Computed values

LDA predicts that Ag2CdPbS4 in I-42m has an atomic volume of 24 Å³/atom.
r2SCAN predicts that Na₂AcLuSe₄ in #10 has an atomic volume of 28 Å³/atom.
PBEsol+DMFT gives ScRhNiLi in #216 a calculated electronic band gap of 0.0 eV.
MACE-MPA-0 (machine-learned potential) gives Ta₃Rh₅ in #65 (ε_biax = -1.6% in the (001) plane) a lowest zone-center optical phonon frequency (negative if imaginary) of 74.60 cm^-1.